{"formula": "Pd solute atom at the Σ3 (112) symmetric tilt grain boundary about [1-10] in fcc Cu", "case": "substitutional at a Cu site 2.5 Å from the GB plane, one solute per 0.63 nm²", "xc": "r2SCAN", "remark": "this method missed its lab check", "segregation energy ΔE_seg from a bulk Cu substitutional site (negative if bound) [eV]": -0.01}
{"formula": "Sn-segregated Cu(111)/3C-SiC(-1-1-1) coincidence interface, C-terminated", "case": "one solute per 0.72 nm² of interface, lattice-matched at 13:9 surface cells with a 13.9° twist, mismatch strain of -1.4% and -1.4% taken up by SiC", "xc": "r2SCAN", "remark": "not checked against measurements; an idealized interface, with no sites tried inside the SiC", "impurity segregation energy from substitutional solution in bulk copper, energetically most favourable site (negative if bound) [eV]": -0.30}